First-principles data

Q: What does r2SCAN+rVV10 give for a free-standing (001) slab of polar orthorhombic (Pca21) Hf0.5Zr0.5O2 with 3 cation layers (P_s along c, interleaved Hf and Zr atomic layers, H⁺(ads) on the negative surface and OH⁻(ads) on the positive, 1 each per 26 Å² cell) (remark: not checked against measurements; sensitive to the arrangement of H; the k-mesh can miss a band edge)?
A: The χ (bulk CBM, P⁺ surface) is 2.38 eV and the electron affinity E_vac − E_C (bulk E_C, surface with negative bound polarization charge) is 2.66 eV.